Bi replacing Se (BiSe) (next to 1 Mo and 2 W) in W<sub>2</sub>TiMoSe<sub>8</sub> (tungsten titanium molybdenum selenide) in Pmm2, No. 25 (1 of 16 replaced) was studied in HSE12s+SOC, where its average DOS within approximately ±0.4 eV of the Fermi level equals 0.273 states/eV per atom.
Ir replacing Co (IrCo) (next to 10 Co and 2 Hf) in intermetallic HfCo<sub>8</sub> in I4/mmm, No. 139 (1 of 24 replaced) was studied in DFT-r2SCAN, where its average DOS within approximately ±0.4 eV of the Fermi level equals 0.815 states/eV per atom, its spin polarization near E<sub>F</sub> equals -66.96 %, its net magnetic moment of the simulation cell (spin only) equals 37.28 μB and its largest local spin magnetic moment μ<sub>spin</sub> equals 1.862 μB.
Al replacing Ni (AlNi) in MnNiN<sub>2</sub> (manganese nickel nitride) in I-42d, No. 122 (1 of 8 replaced) was studied in DFT-PBEsol, where its average DOS within approximately ±0.4 eV of the Fermi level equals 0.668 states/eV per atom.
Cd substituting for In (site 2 of 3) in Sr2RhPd3In4 in C222 (1 in 12) was studied in mBEEF, where its average DOS within approximately ±0.4 eV of the Fermi level equals 0.483 states/eV per atom.
Si replacing As (SiAs) in CaPd<sub>2</sub>PAs in I4mm, No. 107 (1 of 9 replaced) was studied in DFT-HSE06, where its average DOS within approximately ±0.4 eV of the Fermi level equals 0.306 states/eV per atom.
Within DFT-r2SCAN, Nb replacing Ti (NbTi) (site 2 of 2) in intermetallic TiTaRu<sub>2</sub> in Cmmm, No. 65 (1 of 6 replaced) is found to have an average DOS within approximately ±0.4 eV of the Fermi level of 0.836 states/eV per atom.
Within DFT-PBEsol, the neutral Ni vacancy (VNi) in ScRuNiSi<sub>2</sub> (scandium ruthenium nickel silicide) in I-4m2, No. 119 (25-atom simulation cell) is found to have an average DOS within approximately ±0.4 eV of the Fermi level of 0.528 states/eV per atom.
Within DFT-HSE06, Y3Rh2NiIn3 in P31m is found to have an average DOS within approximately ±0.4 eV of the Fermi level of 0.514 states/eV per atom.
A neutral La interstitial (La<sub>i</sub>) in Ca<sub>6</sub>LaTe<sub>8</sub> (calcium lanthanum telluride) in I4/mmm, No. 139 (30-atom simulation cell) was studied in HSEsol, where its average DOS within approximately ±0.4 eV of the Fermi level equals 0.145 states/eV per atom.
Within r2SCAN+SOC, I replacing S (I<sub>S</sub>) in V<sub>5</sub>S<sub>4</sub> (vanadium sulfide) in I4/m, No. 87 (1 of 12 replaced) is found to have an average DOS within approximately ±0.4 eV of the Fermi level of 0.648 states/eV per atom.
Within r2SCAN+SOC, La3Ga3Al in P-1 is found to have an average DOS within approximately ±0.4 eV of the Fermi level of 0.640 states/eV per atom.
Br replacing Se (BrSe) (site 2 of 2) in niobium(IV) selenide in P6<sub>3</sub>/mmc, No. 194 (1 of 32 replaced) was studied in HSE12s (remark: doubtful: the cells may differ in a second way, such as a distortion that only some of them made, so their differences needn't come from the stated change), where its average DOS within approximately ±0.4 eV of the Fermi level equals 0.459 states/eV per atom.
Within DFT-PBEsol, the neutral Pt vacancy (VPt) (site 4 of 5) in intermetallic MoCoPt<sub>14</sub> in P4/mmm, No. 123 (32-atom simulation cell) is found to have an average DOS within approximately ±0.4 eV of the Fermi level of 1.179 states/eV per atom, a spin polarization near E<sub>F</sub> of -9.64 %, a net magnetic moment of the simulation cell (spin only) of 6.053 μB and a largest local spin magnetic moment μ<sub>spin</sub> of 2.046 μB.
Within DFT-PBEsol, intermetallic Co<sub>3</sub>Ni<sub>3</sub>In<sub>2</sub> in Fmmm, No. 69 is found to have an average DOS within approximately ±0.4 eV of the Fermi level of 1.269 states/eV per atom, a spin polarization near E<sub>F</sub> of -67.77 % and a largest local spin magnetic moment μ<sub>spin</sub> of 1.481 μB.
Within HISS, Sc2PAs in P4/mmm is found to have an average DOS within approximately ±0.4 eV of the Fermi level of 0.055 states/eV per atom.
The neutral P vacancy (VP) in bismuth monophosphide in P2/m, No. 10 (32-atom simulation cell) was studied in r2SCAN+SOC, where its average DOS within approximately ±0.4 eV of the Fermi level equals 0.238 states/eV per atom.
Within optB86b-vdW, BaIrPtS4O2 in C2 is found to have an average DOS within approximately ±0.4 eV of the Fermi level of 0.686 states/eV per atom.
Within DFT-PBEsol, Ba<sub>2</sub>VS<sub>4</sub> (barium vanadium sulfide) in P2<sub>1</sub>/m, No. 11 is found to have an average DOS within approximately ±0.4 eV of the Fermi level of 0.419 states/eV per atom, a spin polarization near E<sub>F</sub> of 87.50 % and a largest local spin magnetic moment μ<sub>spin</sub> of 0.884 μB.
intermetallic Hf<sub>3</sub>Sc<sub>3</sub>Ru<sub>4</sub>Ga<sub>2</sub> in I4/mmm, No. 139 was studied in HISS, where its average DOS within approximately ±0.4 eV of the Fermi level equals 0.173 states/eV per atom and its mixing energy relative to Sc<sub>3</sub>Ru<sub>2</sub>Ga and Hf<sub>3</sub>Ru<sub>2</sub>Ga in the P4/mmm structure equals -96.91 meV per atom.
1T-vanadium(IV) sulfide was studied in DFT (LDA), where its average DOS within approximately ±0.4 eV of the Fermi level equals 0.668 states/eV per atom, its spin polarization near E<sub>F</sub> equals 6.17 % and its largest local spin magnetic moment μ<sub>spin</sub> equals 0.462 μB.
beta-chromium heminitride was studied in DFT-PBEsol, where its average DOS within approximately ±0.4 eV of the Fermi level equals 1.044 states/eV per atom.
Within BEEF-vdW, P replacing N (PN) (6-fold site) in strontium mononitride in C2/m, No. 12 (1 of 16 replaced) is found to have an average DOS within approximately ±0.4 eV of the Fermi level of 0.497 states/eV per atom.
Y replacing Sr (YSr) (site 1 of 2) in intermetallic SrSn<sub>3</sub> in R-3m, No. 166 (1 of 8 replaced) was studied in DFT-PBEsol, where its average DOS within approximately ±0.4 eV of the Fermi level equals 0.469 states/eV per atom.
Within rev-vdW-DF2, K2ScRuO6 in Fm-3m, no. 225 is found to have an average DOS within approximately ±0.4 eV of the Fermi level of 0.396 states/eV per atom.
Sr substituting for Y in Y2ZrRh3 in P-3m1 (1 in 12) was studied in r2SCAN+SOC, where its average DOS within approximately ±0.4 eV of the Fermi level equals 0.549 states/eV per atom.
intermetallic NbMo<sub>7</sub> in R-3m, No. 166 was studied in DFT-PBEsol, where its average DOS within approximately ±0.4 eV of the Fermi level equals 0.553 states/eV per atom.
intermetallic TaMnIrRh in I-4m2, No. 119 was studied in DFT-HSE06, where its average DOS within approximately ±0.4 eV of the Fermi level equals 0.420 states/eV per atom and its largest local spin magnetic moment μ<sub>spin</sub> equals 4.169 μB.
A neutral vanadium-on-Ti antisite defect (4-fold site) in Ti<sub>2</sub>VC<sub>2</sub> (titanium vanadium carbide) in C2/m, No. 12 (30-atom simulation cell) was studied in DFT-r2SCAN, where its average DOS within approximately ±0.4 eV of the Fermi level equals 0.541 states/eV per atom.
The neutral Ag vacancy (VAg) (5-fold site) in intermetallic Ca<sub>2</sub>Ag<sub>3</sub>AlSn<sub>4</sub> in P-4m2, No. 115 (30-atom simulation cell) was studied in DFT-HSE06, where its average DOS within approximately ±0.4 eV of the Fermi level equals 0.226 states/eV per atom.
A neutral La interstitial (La<sub>i</sub>) in intermetallic LaFeIn<sub>5</sub> in P4/mmm, No. 123 (28-atom simulation cell) was studied in DFT-r2SCAN (remark: not the ground state), where its average DOS within approximately ±0.4 eV of the Fermi level equals 0.541 states/eV per atom, its spin polarization near E<sub>F</sub> equals -23.55 %, its net magnetic moment of the simulation cell (spin only) equals 8.681 μB and its largest local spin magnetic moment μ<sub>spin</sub> equals 2.436 μB.
Cd substituting for Ag (site 3 of 3) in CaAg6Al6 in C2/m (1 in 12) was studied in DFT (LDA), where its average DOS within approximately ±0.4 eV of the Fermi level equals 0.300 states/eV per atom.
Within r2SCAN+rVV10, a neutral Sn interstitial (Sn<sub>i</sub>) in intermetallic Mg<sub>4</sub>In<sub>4</sub>Sn in I4/mmm, No. 139 (27-atom simulation cell) is found to have an average DOS within approximately ±0.4 eV of the Fermi level of 0.365 states/eV per atom.